With GGA-PBEsol, we obtain for Sc2N3 in P-3m1 (on the lattice of U2N3) (remark: without LO-TO splitting) a highest Γ-point phonon frequency of 371 cm^-1.